DFT-r2SCAN run on a-ZrO2–largely disordered Pb3Cd interface, interfacial oxygen 2 nm⁻² (remark: a learned potential made the glass) finished: separated-electrode WF = 4.615 eV, unrelaxed W_sep = 1.447 J/m²
DFT-r2SCAN run on crystalline HfTiC2 on amorphous HfSiO4 with 2 O/nm² between them (remark: a learned potential made the glass) finished: separated-electrode WF = 4.527 eV, unrelaxed W_sep = 2.531 J/m²
DFT-r2SCAN run on a-ZrO2–crystalline Os interface, interfacial oxygen 2 nm⁻² (remark: a learned potential made the glass) finished: separated-electrode WF = 5.591 eV, unrelaxed W_sep = 1.481 J/m²
DFT-r2SCAN run on a-HfO2–crystalline Pt interface (remark: a learned potential made the glass) finished: separated-electrode WF = 5.739 eV, unrelaxed W_sep = 1.366 J/m²
DFT-r2SCAN run on a-Al2O3–crystalline TaTiN2 interface, interfacial oxygen 7 nm⁻² (remark: a learned potential made the glass) finished: separated-electrode WF = 6.188 eV
DFT-r2SCAN run on a-HfO2–crystalline Ru3Cd interface, interfacial oxygen 4.5 nm⁻² (remark: a learned potential made the glass) finished: separated-electrode WF = 5.427 eV, unrelaxed W_sep = 1.912 J/m²
DFT-r2SCAN run on a-HfO2–Co3Rh interface (remark: a learned potential made the glass) finished: separated-electrode WF = 4.410 eV, unrelaxed W_sep = 1.920 J/m²
DFT-r2SCAN run on a-HfO2–crystalline V3Cu interface, interfacial oxygen 4.5 nm⁻² (remark: a learned potential made the glass) finished: separated-electrode WF = 4.729 eV, unrelaxed W_sep = 3.099 J/m²
DFT-r2SCAN run on a-HfO2–crystalline CuTa interface, interfacial oxygen 2 nm⁻² (remark: a learned potential made the glass) finished: separated-electrode WF = 4.684 eV, unrelaxed W_sep = 3.545 J/m²
DFT-r2SCAN run on a-HfO2–crystalline Ti3Mo interface, interfacial oxygen 7 nm⁻² (remark: a learned potential made the glass) finished: separated-electrode WF = 4.199 eV, unrelaxed W_sep = 2.970 J/m²
DFT-r2SCAN run on a-Al2O3–FeTi interface (remark: a learned potential made the glass) finished: separated-electrode WF = 3.319 eV, unrelaxed W_sep = 3.143 J/m²
DFT-r2SCAN run on a-HfSiO4–crystalline MoTaN2 interface, interfacial oxygen 4.5 nm⁻² (remark: a learned potential made the glass) finished: separated-electrode WF = 5.509 eV
DFT-r2SCAN run on crystalline Ru on amorphous Al2O3 with 4.5 O/nm² between them (remark: a learned potential made the glass) finished: separated-electrode WF = 5.707 eV, unrelaxed W_sep = 1.559 J/m²
DFT-r2SCAN run on a-Al2O3–AlRe interface (remark: a learned potential made the glass) finished: separated-electrode WF = 4.118 eV, unrelaxed W_sep = 1.857 J/m²
DFT-r2SCAN run on crystalline Zr3HfN4 on amorphous HfO2 with 2 O/nm² between them (remark: a learned potential made the glass) finished: separated-electrode WF = 4.686 eV, unrelaxed W_sep = 4.029 J/m²
DFT-r2SCAN run on a-HfO2–crystalline Ta3ScN4 interface, interfacial oxygen 7 nm⁻² (remark: a learned potential made the glass) finished: separated-electrode WF = 5.245 eV